Calculated properties

LiScSn (F-43m, cubic) was studied in DFT-HSE06, where its computed smallest direct gap equals 1.38 eV, its computed E_gap with SO coupling equals 1.01 eV, its density ρ equals 3.76 g/cm3 and its energy above the lowest-energy combination of other phases equals 212 meV per atom.
In experiments on SnWO4 (P213), the band gap is 2.6 eV (β, cubic) and the optical gap is 2.91 eV (β, powder, microcubes). cubic tin(II) tungstate was studied in r2SCANh, where its computed smallest direct gap equals 4.70 eV, its computed E_gap with SO coupling equals 4.51 eV, its density ρ equals 6.10 g/cm3 and its energy above the lowest-energy combination of other phases equals 30 meV per atom.
Within PBE0, erbium aluminium garnet (Er3Al5O12) (Ia-3d, cubic) (remark: 4f levels left out) is found to have a computed smallest direct gap of 7.22 eV.
ZrSnO4 (Pca2_1, orthorhombic) was studied in DFT-HSE06, where its computed smallest direct gap equals 4.66 eV and its computed E_gap with SO coupling equals 4.60 eV.